Simulation summary

C₁₂H₈N₆ in P2₁/c
functional: r²SCAN+rVV10
average Bader charge of C: 0.34 e
average Bader charge of H: 0.10 e
average Bader charge of N: -0.82 e

As2 Hf1 Mn1 O8 in I-4m2
functional: r²SCAN+U
average Bader charge of Mn: 1.64 e
average Bader charge of Hf: 2.82 e
average Bader charge of As: 2.84 e
average Bader charge of O: -1.27 e

Sc3Ru3Ge2As in P-62m
functional: r2SCAN meta-GGA
average Bader charge of Sc: 1.58 e
average Bader charge of Ru: -0.69 e
average Bader charge of Ge: -1.12 e
average Bader charge of As: -0.44 e

Er2Cu(SO4)2(TeO3)2 in P-1
functional: r²SCAN+U
average Bader charge of Er: 2.32 e
average Bader charge of Cu: 1.27 e
average Bader charge of Te: 2.43 e
average Bader charge of S: 4.09 e
average Bader charge of O: -1.35 e

Ca2 Mg1 Mo1 N4 in Pmn2₁
functional: r2SCAN meta-GGA
average Bader charge of Ca: 1.48 e
average Bader charge of Mg: 1.70 e
average Bader charge of Mo: 2.20 e
average Bader charge of N: -1.72 e

Se4 Zn1 Zr2 in Fd-3m
functional: r2SCAN meta-GGA
average Bader charge of Zn: 0.82 e
average Bader charge of Zr: 1.86 e
average Bader charge of Se: -1.13 e

O4 Pr1 Sb1 in P2₁/c
functional: r2SCAN meta-GGA
average Bader charge of Pr: 2.28 e
average Bader charge of Sb: 3.08 e
average Bader charge of O: -1.34 e

K1 Pa1 S2 in R-3m
functional: r²SCAN+rVV10
average Bader charge of K: 0.79 e
average Bader charge of Pa: 1.96 e
average Bader charge of S: -1.37 e

Rb1 Sb1 Se2 in P-1
functional: r²SCAN+rVV10
average Bader charge of Rb: 0.80 e
average Bader charge of Sb: 0.91 e
average Bader charge of Se: -0.86 e

Ba1 Co4 Lu1 O7 in Cc
functional: r²SCAN+U
average Bader charge of Ba: 1.60 e
average Bader charge of Lu: 2.22 e
average Bader charge of Co: 1.36 e
average Bader charge of O: -1.32 e

Cd1 F6 Zr1 in Fm-3m
functional: r2SCAN meta-GGA
average Bader charge of Cd: 1.59 e
average Bader charge of Zr: 2.91 e
average Bader charge of F: -0.75 e

B1 Co1 Nb1 in P-62m
functional: r2SCAN meta-GGA
average Bader charge of Nb: 1.37 e
average Bader charge of Co: -0.23 e
average Bader charge of B: -1.14 e

K1 Nb1 O8 V2 in Pnma
functional: r2SCAN meta-GGA
average Bader charge of K: 0.91 e
average Bader charge of Nb: 2.96 e
average Bader charge of V: 2.28 e
average Bader charge of O: -1.05 e

Ag1 Ni12 Sb3 in P4/mmm
functional: r2SCAN meta-GGA
average Bader charge of Ni: -0.07 e
average Bader charge of Ag: -0.17 e
average Bader charge of Sb: 0.33 e

B5 Na1 O9 Pb1 in P2₁/c
functional: r2SCAN meta-GGA
average Bader charge of Na: 0.90 e
average Bader charge of Pb: 1.50 e
average Bader charge of B: 2.43 e
average Bader charge of O: -1.62 e

Sc4GeAs2S in P2/m
functional: r2SCAN meta-GGA
average Bader charge of Sc: 1.65 e
average Bader charge of Ge: -1.75 e
average Bader charge of As: -1.69 e
average Bader charge of S: -1.47 e

Ge5 V6 in Ibam
functional: r2SCAN meta-GGA
average Bader charge of V: 0.87 e
average Bader charge of Ge: -1.04 e

In1 S2 Sc1 in R3m
functional: r2SCAN meta-GGA
average Bader charge of Sc: 1.86 e
average Bader charge of In: 0.69 e
average Bader charge of S: -1.27 e

Cl4 Eu1 Zn1 in I4₁/a
functional: r²SCAN+rVV10
average Bader charge of Eu: 1.61 e
average Bader charge of Zn: 1.21 e
average Bader charge of Cl: -0.70 e

Cu1 In4 Pd1 Sr2 in Amm2
functional: r2SCAN meta-GGA
average Bader charge of Sr: 1.35 e
average Bader charge of Pd: -1.05 e
average Bader charge of Cu: -0.64 e
average Bader charge of In: -0.25 e

Cr1 Cu2 Rb2 Te4 in C2/m
functional: r²SCAN+rVV10
average Bader charge of Rb: 0.76 e
average Bader charge of Cu: 0.19 e
average Bader charge of Cr: 1.06 e
average Bader charge of Te: -0.74 e

In4 La5 Pt2 in Pbam
functional: r2SCAN meta-GGA
average Bader charge of La: 1.33 e
average Bader charge of Pt: -1.65 e
average Bader charge of In: -0.83 e

Ir3 Mg2 Sn1 in Cmmm
functional: r2SCAN meta-GGA
average Bader charge of Mg: 1.63 e
average Bader charge of Ir: -1.41 e
average Bader charge of Sn: 0.97 e

Tb2OsB6 in Pbam
functional: r2SCAN meta-GGA
average Bader charge of Tb: 1.63 e
average Bader charge of Os: -0.12 e
average Bader charge of B: -0.52 e